Task: estimate the HSE06 (relaxed in HSE06) result for H at an interstitial site in amorphous In-Ga oxide (In:Ga = 3:1 at. ratio) (sample #5 (180 atoms), Fermi level at the CBM, relative to ½H2) (remark: a learned potential made the glass; not checked against measurements).
Answer: defect formation energy at the lowest-energy site, q = +1 -1.42 eV, E_form at the most stable site (q = -1, hydride only for q = -1) 1.04 eV and formation energy of a hydroxyl with two nearby trapped electrons at the most stable site in charge state -1 0.16 eV

Task: estimate the HSE06 (relaxed in HSE06) result for H at an interstitial site in amorphous In-Zn oxide (In:Zn = 2:1 at. ratio) (sample #1 (168 atoms), Fermi level at the CBM, relative to ½H2) (remark: a learned potential made the glass; not checked against measurements; includes a lasting rearrangement of the glass).
Answer: formation energy of a hydroxyl with two nearby trapped electrons at the most stable site in charge state -1 -0.30 eV

Task: estimate the DD-PBE0 result for an O vacancy in amorphous In-Ga-Zn oxide (In:Ga:Zn = 3:2:1) (174-atom sample no. 2, Fermi level at the conduction band minimum, against ½O2) (remark: a learned potential made the glass; not checked against measurements).
Answer: defect formation energy at the lowest-energy site, q = 0 1.57 eV

Q: What does HSE06 (relaxed in HSE06) give for oxygen vacancy in 3:1:1 amorphous In-Ga-Zn oxide (In:Ga:Zn cation ratio) (sample #4 (168 atoms), Fermi level at the CBM, relative to ½O2) (remark: a learned potential made the glass; not checked against measurements)?
A: The defect formation energy at the lowest-energy site, q = +2 is 1.87 eV and the defect formation energy at the lowest-energy site, q = 0 is 2.37 eV.

Task: estimate the r²SCAN result for oxygen vacancy in amorphous Ga–Zn–O (Ga:Zn = 2:1) (sample #8 (168 atoms), Fermi level at the CBM, relative to ½O2) (remark: a learned potential made the glass; not checked against measurements; corrected for the glass's own relaxation).
Answer: defect formation energy at the lowest-energy site, q = +2 3.15 eV

Task: estimate the HSE result for oxygen vacancy in amorphous In–Zn–O (In:Zn = 1:3) (sample-averaged, Fermi level at the conduction band minimum (n-type limit), ½O2 reference) (remark: a learned potential made the glass; not checked against measurements).
Answer: defect formation energy at the lowest-energy site, q = +2 1.70 eV and defect formation energy at the lowest-energy site, q = 0 2.40 eV

Task: estimate the HSE06 (relaxed in HSE06) result for amorphous indium gallium zinc oxide (In:Ga:Zn = 2:3:1 in atomic ratio) with interstitial hydrogen (sample-averaged, Fermi level at the conduction band minimum (n-type limit), ½H2 reference) (remark: a learned potential made the glass; not checked against measurements).
Answer: defect formation energy at the lowest-energy site, q = +1 -1.00 eV and E_form at the most stable site (q = -1, hydride only for q = -1) 0.54 eV

Task: estimate the r²SCAN result for an O vacancy in amorphous In-Ga-Zn oxide (In:Ga:Zn = 1:3:2) (168-atom sample no. 1, Fermi level at the conduction band minimum, against ½O2) (remark: a learned potential made the glass; not checked against measurements).
Answer: defect formation energy at the lowest-energy site, q = 0 3.04 eV

Q: What does HSE06 (relaxed in HSE06) give for interstitial H in amorphous InGaZnO4 of low density (5.24 g/cm³) (168-atom sample no. 8, Fermi level at the conduction band minimum, against ½H2) (remark: a learned potential made the glass; not checked against measurements)?
A: The defect formation energy at the lowest-energy site, q = +1 is -1.05 eV and the E_form at the most stable site (q = -1, hydride only for q = -1) is 0.52 eV.

Q: What does HSE give for H at an interstitial site in amorphous Ga-Zn oxide (Ga:Zn = 1:1 at. ratio) (sample #6 (162 atoms), Fermi level at the CBM, relative to ½H2) (remark: a learned potential made the glass; not checked against measurements)?
A: The defect formation energy at the lowest-energy site, q = +1 is -0.42 eV and the E_form at the most stable site (q = -1, hydride only for q = -1) is 0.43 eV.

Task: estimate the HSE result for amorphous indium gallium zinc oxide (In:Ga:Zn = 10:1:1 in atomic ratio) with interstitial hydrogen (sample #5 (177 atoms), Fermi level at the CBM, relative to ½H2) (remark: a learned potential made the glass; not checked against measurements; includes a lasting rearrangement of the glass).
Answer: formation energy of a hydroxyl with two nearby trapped electrons at the most stable site in charge state -1 0.30 eV

Task: estimate the r²SCAN result for amorphous indium gallium zinc oxide (In:Ga:Zn = 5:1:3 in atomic ratio) with interstitial hydrogen (sample #4 (168 atoms), Fermi level at the CBM, relative to ½H2) (remark: a learned potential made the glass; not checked against measurements).
Answer: defect formation energy at the lowest-energy site, q = +1 -1.49 eV and E_form at the most stable site (q = -1, hydride only for q = -1) 1.14 eV

Q: What does HSE give for amorphous indium gallium zinc oxide (In:Ga:Zn = 4:1:1 in atomic ratio) with interstitial hydrogen (sample #1 (174 atoms), Fermi level at the CBM, relative to ½H2) (remark: a learned potential made the glass; not checked against measurements; includes a lasting rearrangement of the glass)?
A: The formation energy of a hydroxyl with two nearby trapped electrons at the most stable site in charge state -1 is 0.28 eV.

Q: What does HSE give for V_O in a-Ga2O3 (sample #4 (180 atoms), Fermi level at the CBM, relative to ½O2) (remark: a learned potential made the glass; not checked against measurements; corrected for the glass's own relaxation)?
A: The defect formation energy at the lowest-energy site, q = +2 is 3.67 eV.

Task: estimate the HSE06 (relaxed in HSE06) result for amorphous indium gallium zinc oxide (In:Ga:Zn = 5:1:6 in atomic ratio) with interstitial hydrogen (sample #7 (162 atoms), Fermi level at the CBM, relative to ½H2) (remark: a learned potential made the glass; not checked against measurements; includes a lasting rearrangement of the glass).
Answer: formation energy of a hydroxyl with two nearby trapped electrons at the most stable site in charge state -1 -0.19 eV

Task: estimate the DD-PBE0 result for V_O in a-In2O3 (sample #6 (180 atoms), Fermi level at the CBM, relative to ½O2) (remark: a learned potential made the glass; not checked against measurements; corrected for the glass's own relaxation).
Answer: defect formation energy at the lowest-energy site, q = +2 1.79 eV

Task: estimate the HSE06 (relaxed in HSE06) result for oxygen vacancy in amorphous Ga–Zn–O (Ga:Zn = 1:5) (sample-averaged, Fermi level at the conduction band minimum (n-type limit), ½O2 reference) (remark: a learned potential made the glass; not checked against measurements).
Answer: defect formation energy at the lowest-energy site, q = +2 2.85 eV and defect formation energy at the lowest-energy site, q = 0 2.71 eV

Task: estimate the HISS result for an O vacancy in amorphous In-Ga-Zn oxide (In:Ga:Zn = 1:2:1) (171-atom sample no. 6, Fermi level at the conduction band minimum, against ½O2) (remark: a learned potential made the glass; not checked against measurements).
Answer: defect formation energy at the lowest-energy site, q = +2 3.68 eV and defect formation energy at the lowest-energy site, q = 0 2.82 eV

Q: What does r²SCAN give for H at an interstitial site in amorphous In-Zn oxide (In:Zn = 1:1 at. ratio) (sample-averaged, Fermi level at the conduction band minimum (n-type limit), ½H2 reference) (remark: a learned potential made the glass; not checked against measurements)?
A: The defect formation energy at the lowest-energy site, q = +1 is -1.50 eV and the E_form at the most stable site (q = -1, hydride only for q = -1) is 0.97 eV.

Task: estimate the HSE06 (relaxed in HSE06) result for H at an interstitial site in amorphous In-Ga oxide (In:Ga = 2:1 at. ratio) (sample #3 (180 atoms), Fermi level at the CBM, relative to ½H2) (remark: a learned potential made the glass; not checked against measurements).
Answer: defect formation energy at the lowest-energy site, q = +1 -1.39 eV and E_form at the most stable site (q = -1, hydride only for q = -1) 1.00 eV

Q: What does HSE give for H at an interstitial site in amorphous In-Ga oxide (In:Ga = 1:1 at. ratio) (sample #1 (180 atoms), Fermi level at the CBM, relative to ½H2) (remark: a learned potential made the glass; not checked against measurements; includes a lasting rearrangement of the glass)?
A: The formation energy of a hydroxyl with two nearby trapped electrons at the most stable site in charge state -1 is 0.32 eV.

Task: estimate the HSE06 (relaxed in HSE06) result for an O vacancy in amorphous In-Ga-Zn oxide (In:Ga:Zn = 1:1:4) (156-atom sample no. 6, Fermi level at the conduction band minimum, against ½O2) (remark: a learned potential made the glass; not checked against measurements).
Answer: defect formation energy at the lowest-energy site, q = +2 2.17 eV and defect formation energy at the lowest-energy site, q = 0 2.76 eV

Q: What does HSE06 (relaxed in HSE06) give for amorphous indium gallium zinc oxide (In:Ga:Zn = 3:1:2 in atomic ratio) with interstitial hydrogen (sample #7 (168 atoms), Fermi level at the CBM, relative to ½H2) (remark: a learned potential made the glass; not checked against measurements)?
A: The defect formation energy at the lowest-energy site, q = +1 is -1.26 eV and the E_form at the most stable site (q = -1, hydride only for q = -1) is 0.48 eV.

Task: estimate the HSE06 (relaxed in HSE06) result for amorphous indium gallium zinc oxide (In:Ga:Zn = 2:1:1 in atomic ratio) with interstitial hydrogen (sample #8 (171 atoms), Fermi level at the CBM, relative to ½H2) (remark: a learned potential made the glass; not checked against measurements; includes a lasting rearrangement of the glass).
Answer: formation energy of a hydroxyl with two nearby trapped electrons at the most stable site in charge state -1 -0.17 eV